DFT (r2SCAN) predicts that Ag₅Ba (P6/mmm) has a unit-cell edge length a of 5.859 Å and a cell length c of 4.580 Å. As measured, it has a = 5.72 Å (hP6).

DFT (PBEsol) gives polar orthorhombic (Pca21) ZrO2 with Ti on 6.25% of the cation sites ((111) film at -3% biaxial strain, one quasi-random Zr30Ti2O64 cell) (remark: not checked against measurements) a cell parameter a of 5.177 Å, a b-axis length of 4.978 Å and a cell length c of 5.005 Å.

DFT (LDA) predicts that wurtzite AlN with Zn on 12.5% of the cation sites and W on 4.17% of the cation sites (stress-free, one quasi-random Al40Zn6W2N48 cell) (remark: not checked against measurements) has a cell parameter a of 3.123 Å and a cell length c of 4.978 Å.

hybrid DFT (HSE06) predicts that wurtzite AlN with B on 8.33% of the cation sites, with the dopants confined to every second basal plane (stress-free, Al44B4N48 cell) (remark: not checked against measurements) has a cell parameter a of 3.062 Å and a cell length c of 4.898 Å.

DFT (PBEsol) gives polar orthorhombic (Pca21) ZrO₂ with Ce on 6.25% of the cation sites ((111) film at +2% biaxial strain, one quasi-random Zr30Ce2O64 cell) (remark: not checked against measurements) a cell parameter a of 5.318 Å, a b-axis length of 5.121 Å and a cell length c of 5.131 Å.

DFT (PBEsol) predicts that TiO₂ (anatase, 8 f.u.) with Ga on 2 of the Ti sites and Cl on 2 of the O sites (lowest arrangement found, stress-free, space group P21, the ideal anatase cell's axes a ≤ b) (remark: not checked against measurements; the anatase cell is probably only metastable) has a lattice parameter along the a axis of 3.808 Å, a cell length b of 3.808 Å, a unit-cell dimension c of 10.529 Å, a cell volume per formula unit of 38.06 Å3 and a maximum deviation from 90° of the angles between lattice vectors of 3.1 degrees.

DFT (PBEsol) predicts that Cr-doped rocksalt AlN with 25% of the cation sites substituted (stress-free, one quasi-random Al36Cr12N48 cell) (remark: not checked against measurements; an electronic state is unsure) has a cell parameter a of 4.072 Å.

r²SCAN+rVV10 predicts that rutile-structured TiO₂ with 2 strontium substituted for titanium and 2 missing oxygen atoms per 8 formula units (lowest arrangement found, stress-free, space group P1, the ideal rutile cell's axes a ≤ b) (remark: not checked against measurements; the rutile cell is probably only metastable; the rutile cell is partly reconstructed; functionals give different forms of the rutile cell) has a lattice parameter along the a axis of 4.645 Å, a cell length b of 4.884 Å, a unit-cell dimension c of 3.244 Å, a cell volume per formula unit of 35.85 Å3 and a maximum deviation from 90° of the angles between lattice vectors of 9.9 degrees.

DFT (r2SCAN) gives Hf (P63/mmc) a unit-cell edge length a of 3.199 Å and a cell length c of 5.047 Å.

hybrid DFT (HSE06) gives wz-GaN:Ca,Si with 8.33% Ca and 8.33% Si as percentages of all cation sites (stress-free, one quasi-random Ga40Ca4Si4N48 cell) (remark: not checked against measurements) a cell parameter a of 3.209 Å and a cell length c of 5.214 Å.

DFT (PBEsol) predicts that wurtzite AlN with Zn on 16.7% of the cation sites and Ti on 16.7% of the cation sites ((0001) film at +1% biaxial strain, one quasi-random Al32Zn8Ti8N48 cell) (remark: not checked against measurements) has a cell parameter a of 3.200 Å and a cell length c of 4.984 Å.

DFT (PBEsol) predicts that zinc blende AlN with Ca on 16.7% of the cation sites and Si on 16.7% of the cation sites (stress-free, one quasi-random Al32Ca8Si8N48 cell) (remark: not checked against measurements) has a cell parameter a of 4.474 Å.

DFT (PBEsol) gives wz-AlN:Ca,Hf with 16.7% Ca and 16.7% Hf as percentages of all cation sites ((0001) film at +2% biaxial strain, one quasi-random Al32Ca8Hf8N48 cell) (remark: not checked against measurements) a cell parameter a of 3.369 Å and a cell length c of 5.015 Å.

DFT (r2SCAN) predicts that zinc blende AlN (stress-free) has a cell parameter a of 4.370 Å.

DFT (PBEsol) predicts that a coherent rutile TiO₂/SiO₂ multilayer with periodic (001) stacking (1 and 3 cation planes in turn, stress-free, space group Cmmm, the ideal rutile cell's axes a ≤ b) (remark: not checked against measurements) has a lattice parameter along the a axis of 4.297 Å, a cell length b of 4.297 Å, a unit-cell dimension c of 2.757 Å, a cell volume per formula unit of 25.45 Å3 and a maximum deviation from 90° of the angles between lattice vectors of 0.9 degrees.

DFT (LDA) gives wurtzite ZnO with Ca on 8.33% of the cation sites ((0001) film at +1% biaxial strain, one quasi-random Zn44Ca4O48 cell) (remark: not checked against measurements) a cell parameter a of 3.263 Å and a cell length c of 5.101 Å.